Calculated properties

| Compound | Symmetry | Case | Theory | Remark | Result |
|---|---|---|---|---|---|
| Bi2STeH2 | P-3m1 | - | WC | without LO-TO splitting | highest Γ-point phonon frequency 658 1/cm |
| SnGe5Si2 | Pmm2 | - | LDA | - | density of states within about 0.2 eV of the Fermi energy 0.016 states/eV per atom |
| Cs2PtTeO6 | P-3m1 | - | PBEsol | - | Voigt–Reuss–Hill shear modulus 13.52 GPa; Hill-averaged Young's modulus 35.96 GPa; elastic constant C11 39.83 GPa; elastic constant C12 17.62 GPa; elastic constant C13 6.39 GPa; elastic constant C33 251.4 GPa |
| MgMnRh2 | Fm-3m | - | PET-OMat-S (machine-learned potential) | not the ground state | polycrystalline P-wave velocity 5.121 km/s; transverse wave speed cT in a polycrystalline solid 2.650 km/s; θD from elastic constants 364.4 K |
| As1 S4 Sc1 | I-4 | - | HSE06 | doubtful: it relaxed to a cell whose proportions differ from the given one's by over 8% | E_form -0.75 eV per atom |
| VC (vanadium carbide) | Cmcm | - | PBEsol | - | density of states within about 0.2 eV of the Fermi energy 0.514 states/eV per atom; mean Fermi speed 4.587 10⁵ m/s |
| MgZrPd2 intermetallic | P4/mmm | - | r²SCAN | - | lattice parameter a 3.238 angstrom; cell parameter along the c axis 6.640 angstrom; ρ 7.832 g/cc; mean NN distance 2.818 angstrom |
| Ti3MoAl2 intermetallic | P-3m1 | uniaxial strain ∥ [0001]: +0.75% | r²SCAN | - | mean transverse normal strain -0.141 % |
| Rb2 Si3 Te5 | C2/m | - | PBEsol | - | minimum optical phonon frequency ω_min at the Γ point (imaginary modes negative) 27.70 1/cm |
| Nb3 S5 Se3 Sn1 | P3m1 | under an applied pressure of 2 GPa | rev-vdW-DF2 | - | volume 20.2 Å³ per atom |
| BaAuN | C2/c | - | r²SCAN | - | computed minimum vertical band gap 0.212 eV |
| Ag2Cu3CoSn2 intermetallic | Pm | under an applied pressure of 4 GPa | PET-OMat-S (machine-learned potential) | - | volume 15.2 Å³ per atom |
| PtS (platinum sulfide) | P42/mmc | (001) biaxial strain, ε = +1.5% | rSCAN | doubtful | mh* (harmonic average over directions) 0.483 m_e |
| Ca2HfBiO6 (calcium hafnium bismuth oxide) | R3 | - | MS0 | - | density of states within about 0.2 eV of the Fermi energy 0.355 states/eV per atom |
| PdAg3Au3In5 intermetallic | P3m1 | - | LDA | - | volume 20.4 Å³ per atom |
| Cd5Mg2Te7 (cadmium magnesium telluride) | R3m | uniaxial strain ∥ [0001]: -1.6% | r²SCAN | - | volume 34.6 Å³ per atom |
| LuScH2Br4 | P-6 | - | HSE06+D3 | - | energy relative to the ordered P-6m2 structure -2.517 meV per atom |
| delta-AuSn | P63/mmc | -1% biaxial strain in the (0001) plane | HSEsol | - | density of states within about 0.2 eV of the Fermi energy 0.296 states/eV per atom; mean Fermi speed 12.93 10⁵ m/s |
| BaSrPb4O6 | Amm2 | on the lattice of BaSrSn4O6 | r²SCAN | - | electron effective mass 0.31 m_e |
| CoPd5 | Cmmm | at 2.5 GPa | r²SCAN-L | - | magnetization M 0.63 Bohr magnetons per atom |
| As1 S2 Sb2 | C2/m | (001) biaxial strain, ε = +2.25% | HSE06+D3 | - | longest S bond length in the first coordination shell 2.708 angstrom; out-of-plane strain normal to (001) -1.407 % |
| KAuCl4 (potassium gold chloride) | C2/c | - | MACE-MPA-0 (machine-learned potential) | - | Voigt–Reuss–Hill shear modulus 3.74 GPa; Hill-averaged Young's modulus 10.15 GPa; isotropic Poisson ratio (VRH) 0.356; polycrystalline P-wave velocity 2.215 km/s; transverse wave speed cT in a polycrystalline solid 1.046 km/s; θD from elastic constants 112.1 K |
| As1 Br2 Ca4 Sb1 | I-4m2 | - | LAK | doubtful | electron effective mass 0.43 m_e |
| NiGe (nickel germanide) | P213 | uniaxial strain ∥ [111]: +1% | PET-MAD-S 1.6 (machine-learned potential) | - | strain-induced change in total energy 0.316 meV per atom; axial stress under uniaxial loading (tensile positive) 0.848 GPa |